K2LaNpTe4 (P2/m) was studied in r2SCAN+rVV10 shifted to the HSE06 gap, where its zero-frequency electronic refractive index equals 2.46, its high-frequency dielectric constant equals 6.07, its refractive index at a wavelength of 589 nm equals 2.90, its Δn(λ → ∞) equals 0.249, its birefringence Δn at 589 nm equals 0.666 and its direct absorption onset at α = 1 μm⁻¹ equals 1.86 eV. SnSb2O6 (P-31m) was studied in r2SCAN shifted to the HSE06 gap, where its zero-frequency electronic refractive index equals 2.10, its high-frequency dielectric constant equals 4.42, its refractive index at a wavelength of 589 nm equals 2.21, its Δn(λ → ∞) equals 0.017, its birefringence Δn at 589 nm equals 0.066 and its direct absorption onset at α = 1 μm⁻¹ equals 2.72 eV. Within r2SCAN+rVV10 shifted to the HSE06 gap, BaPdS2 (Cmcm) is found to have a zero-frequency electronic refractive index of 2.62, a high-frequency dielectric constant of 6.86, a refractive index at a wavelength of 589 nm of 3.00, a Δn(λ → ∞) of 0.412, a birefringence Δn at 589 nm of 0.991 and a direct absorption onset at α = 1 μm⁻¹ of 1.87 eV. Na2DyIO6 (P21/c) was studied in r2SCAN shifted to the HSE06 gap, where its zero-frequency electronic refractive index equals 1.79, its high-frequency dielectric constant equals 3.22, its refractive index at a wavelength of 589 nm equals 1.82, its Δn(λ → ∞) equals 0.002, its birefringence Δn at 589 nm equals 0.003 and its Abbe value equals 44. Within r2SCAN+rVV10 shifted to the HSE06 gap, ZnAu2I4 (I-42m) is found to have a zero-frequency electronic refractive index of 2.38, a high-frequency dielectric constant of 5.64, a refractive index at a wavelength of 589 nm of 2.66, a Δn(λ → ∞) of 0.029, a birefringence Δn at 589 nm of 0.156 and a direct absorption onset at α = 1 μm⁻¹ of 2.10 eV. When KYbW2O8 (C2/c) is measured, the refractive index is 2.065 (monoclinic, single crystal, at 633 nm, middle principal value). Within r2SCAN shifted to the HSE06 gap, KYbW2O8 (C2/c) is found to have a zero-frequency electronic refractive index of 1.91, a high-frequency dielectric constant of 3.65, a refractive index at a wavelength of 589 nm of 1.93, a Δn(λ → ∞) of 0.048, a birefringence Δn at 589 nm of 0.051 and an Abbe value of 57. RaLa2F8 (C2/m) was studied in r2SCAN shifted to the HSE06 gap, where its zero-frequency electronic refractive index equals 1.56, its high-frequency dielectric constant equals 2.44, its refractive index at a wavelength of 589 nm equals 1.57, its Δn(λ → ∞) equals 0.021, its birefringence Δn at 589 nm equals 0.022 and its Abbe value equals 92. Within r2SCAN shifted to the HSE06 gap, BaLa2GeN4 (Cmcm) is found to have a zero-frequency electronic refractive index of 2.57, a high-frequency dielectric constant of 6.60, a refractive index at a wavelength of 589 nm of 2.83, a Δn(λ → ∞) of 0.084, a birefringence Δn at 589 nm of 0.130 and a direct absorption onset at α = 1 μm⁻¹ of 2.04 eV. Pr2SiO4(CO3) (P-1) was studied in r2SCAN shifted to the HSE06 gap, where its zero-frequency electronic refractive index equals 1.80, its high-frequency dielectric constant equals 3.25, its refractive index at a wavelength of 589 nm equals 1.82, its Δn(λ → ∞) equals 0.088, its birefringence Δn at 589 nm equals 0.093 and its Abbe value equals 57. Fr2TlYF6 (Fm-3m) was studied in r2SCAN shifted to the HSE06 gap, where its zero-frequency electronic refractive index equals 1.62, its high-frequency dielectric constant equals 2.61, its refractive index at a wavelength of 589 nm equals 1.63, its Abbe value equals 47, its direct absorption onset at α = 1 μm⁻¹ equals 6.24 eV and its theoretical blueshift of the absorption onset from the bandgap equals 0.30 eV. Within r2SCAN+U shifted to the HSE06 gap, Fe3VSb2(PO4)6 (P1) is found to have a zero-frequency electronic refractive index of 1.82, a high-frequency dielectric constant of 3.30, a refractive index at a wavelength of 589 nm of 1.88, a Δn(λ → ∞) of 0.061, a birefringence Δn at 589 nm of 0.091 and a direct absorption onset at α = 1 μm⁻¹ of 2.53 eV. Within r2SCAN+U shifted to the HSE06 gap, FrCoFeF6 (Imma) is found to have a zero-frequency electronic refractive index of 1.57, a high-frequency dielectric constant of 2.47, a refractive index at a wavelength of 589 nm of 1.59, a Δn(λ → ∞) of 0.032, a birefringence Δn at 589 nm of 0.039 and a direct absorption onset at α = 1 μm⁻¹ of 3.90 eV.